{"formula": "carborundum", "sg": "F-43m, No. 216", "case": "90° Shockley partials, Burgers vector 1/6⟨112⟩, line along ⟨110⟩, glide plane (111), core structure: glide set, with the single-period reconstruction, dipole array with cores 15 Å apart", "xc": "r²SCAN", "remark": "not checked against measurements", "average dislocation core energy of the C-core and Si-core dislocations, core cutoff radius b [eV/Å]": 0.637, "average line energy of the C- and Si-terminated dislocation cores, sum of core, elastic strain and fault terms [eV/Å]": 1.420, "Kb²/4π [eV/Å]": 0.378, "ΔV/L, averaged over the C and Si cores [Å³/Å]": 0.4}
{"formula": "indium mononitride", "sg": "P63mc, No. 186", "case": "pure edge threading dislocation with b = 1/3⟨11-20⟩, Burgers vector 1/3⟨11-20⟩, line along [0001], glide plane (1-100), core structure: 5/7 ring, dipole array with cores 19 Å apart", "xc": "r²SCAN", "remark": "not checked against measurements; the cell has little or no gap, so it may not be converged", "core energy for a core radius of one Burgers vector [eV/Å]": 0.715, "dislocation line energy (core + elastic) [eV/Å]": 1.614}
{"formula": "zinc monoselenide", "sg": "F-43m, No. 216", "case": "full 60° dislocation, Burgers vector b = 1/2⟨110⟩, ξ = ⟨110⟩, glide on (111), lowest-energy core configuration among those tried, dipole supercell, d_core–core = 19 Å", "xc": "r²SCAN", "remark": "not checked against measurements; the cell has little or no gap, so it may not be converged; a split core, whose energy depends on the cell; depends a little on where the elastic correction puts the line", "average dislocation core energy of the Se-core and Zn-core dislocations, core cutoff radius b [eV/Å]": 0.318}
{"formula": "elemental silicon", "sg": "Fd-3m, No. 227", "case": "90° Shockley partials, Burgers vector 1/6⟨112⟩, line along ⟨110⟩, glide plane (111), core structure: glide set, with the single-period reconstruction, dipole array with cores 19 Å apart", "xc": "r²SCAN", "remark": "not checked against measurements", "core energy for a core radius of one Burgers vector [eV/Å]": 0.125, "E_core + Eel + ESF per unit length of dislocation [eV/Å]": 0.598, "Kb²/4π [eV/Å]": 0.214, "dislocation excess volume per unit length [Å³/Å]": -0.4}
{"formula": "gallium monoarsenide", "sg": "F-43m, No. 216", "case": "full 60° dislocation, Burgers vector 1/2⟨110⟩, line along ⟨110⟩, glide plane (111), core structure: Ga core: glide set, with a 5/7 ring and a single period; As core: glide set, with a 5/7 ring and its core atoms paired along the line, dipole array with cores 20 Å apart", "xc": "r²SCAN", "remark": "not checked against measurements", "average dislocation core energy of the As-core and Ga-core dislocations, core cutoff radius b [eV/Å]": 0.326, "mean line energy of the As and Ga cores, including core and elastic contributions [eV/Å]": 0.979, "Kb²/4π [eV/Å]": 0.461, "ΔV/L, averaged over the As and Ga cores [Å³/Å]": 2.0}
{"formula": "indium monophosphide", "sg": "F-43m, No. 216", "case": "90° Shockley partials, Burgers vector 1/6⟨112⟩, line along ⟨110⟩, glide plane (111), core structure: glide set, with the single-period reconstruction, dipole array with cores 20 Å apart", "xc": "r²SCAN", "remark": "not checked against measurements", "average dislocation core energy of the In-core and P-core dislocations, core cutoff radius b [eV/Å]": 0.216, "average line energy of the In- and P-terminated dislocation cores, sum of core, elastic strain and fault terms [eV/Å]": 0.513, "Kb²/4π [eV/Å]": 0.140, "ΔV/L, averaged over the In and P cores [Å³/Å]": -0.7}